First-principles data

rev-vdW-DF2 predicts that CsCl-type PdIn has a mean atomic volume of 18 Å^3/atom.